First-principles data

According to HSE06 on r2SCAN geometries, a Zn atom (bonded to 4 O; 3.93 Å from the defect) at an O vacancy holding one H (charge +1; as H on metal; the missing O was bonded to 4 Zn; nearest metals Zn at 1.9 Å, Zn at 2.0 Å, Zn at 2.0 Å, Zn at 3.0 Å and Zn at 3.5 Å) in amorphous In-Zn mixed oxide with a molar In-to-Zn ratio of 1:3 (remark: such values missed their lab check; a learned potential made the glass; the sign means little, as η is near 1) has a ⁶⁷Zn quadrupole coupling C_Q (eQV_zz/h) of -23.0 MHz. According to HSE06 on r2SCAN geometries, a Zn atom (bonded to 4 O; 3.52 Å from the defect) at an O vacancy holding one H (charge +1; as H on metal; the missing O was bonded to 1 Ga and 2 Zn; nearest metals Ga at 1.7 Å, Zn at 2.0 Å, Zn at 2.1 Å, Ga at 3.0 Å and Zn at 3.4 Å) in amorphous Ga-Zn mixed oxide with a molar Ga-to-Zn ratio of 1:2 (remark: such values missed their lab check; a learned potential made the glass) has a ⁶⁷Zn quadrupole coupling C_Q (eQV_zz/h) of 22.5 MHz. According to HSE06 on r2SCAN geometries, a Zn atom (bonded to 4 O; 3.39 Å from the defect) at an O vacancy (charge +2; the missing O was bonded to 2 Ga and 1 Zn; nearest metals Ga at 2.1 Å, Zn at 2.6 Å, Zn at 3.0 Å, Ga at 3.3 Å and Zn at 3.4 Å) in amorphous Ga-Zn oxide (Ga:Zn = 1:5) (remark: such values missed their lab check; a learned potential made the glass; the sign means little, as η is near 1) has a ⁶⁷Zn quadrupole coupling C_Q (eQV_zz/h) of -18.0 MHz. According to r2SCAN meta-GGA, a Zn atom (bonded to 4 O; 2.72 Å from the defect) at an O vacancy holding one H (charge +1; as H on metal; the missing O was bonded to 1 In and 3 Zn; nearest metals Zn at 2.0 Å, Zn at 2.2 Å, In at 2.6 Å, Zn at 2.7 Å and Zn at 3.2 Å) in amorphous In-Zn mixed oxide with a molar In-to-Zn ratio of 1:5 (remark: such values missed their lab check; a learned potential made the glass) has a ⁶⁷Zn quadrupole coupling C_Q (eQV_zz/h) of 36.7 MHz and an electric-field-gradient (EFG) asymmetry η of 0.53.